Y2MoO7 (P-1)
functional: r2SCAN+rVV10
density: 4.83 g/cm³
energy above competing phases: 53 meV/atom
cohesive energy: 6.35 eV/atom

Nb3N (P6322)
functional: r2SCAN meta-GGA
density: 8.10 g/cm³
energy above competing phases: 62 meV/atom
cohesive energy: 6.75 eV/atom
states at Fermi level: 0.71 per eV per atom

Ta2NbO8 (P1)
functional: r2SCAN meta-GGA
calculated least direct gap: 3.11 eV

Cr2NbO6 (P21/c)
functional: r2SCAN+U
density: 5.20 g/cm³
energy above competing phases: 12 meV/atom
states at Fermi level: 0.10 per eV per atom

Ba4Gd3Y5O15 (Pm)
functional: r2SCAN meta-GGA
largest atomic moment: 6.85 μB
magnetisation: 0.00 T
lead of parallel spins over the best other order: -4 meV per magnetic atom

Cr2Mn3SiC (Fd-3m)
functional: r2SCAN meta-GGA
energy of formation: 0.0 eV per atom

MoCoPd3P5 (P21)
functional: r2SCAN+rVV10
density: 7.09 g/cm³
energy above competing phases: 101 meV/atom
cohesive energy: 4.67 eV/atom
states at Fermi level: 0.28 per eV per atom

Al3C2 (P-3m1)
functional: r2SCAN meta-GGA
density: 2.92 g/cm³
energy above competing phases: 34 meV/atom
cohesive energy: 5.37 eV/atom
states at Fermi level: 0.04 per eV per atom